First-principles data

Q: What does hybrid DFT (HSE06) give for the (010) surface of Y2Ni2Ga (Immm) (5.3 Å film)?
A: The theoretical band gap is 0.00 eV.

Q: What does hybrid DFT (HSE06) give for the (010) face of Cu₄Al (P2₁/m) (8.3 Å film)?
A: The theoretical band gap is 0.00 eV.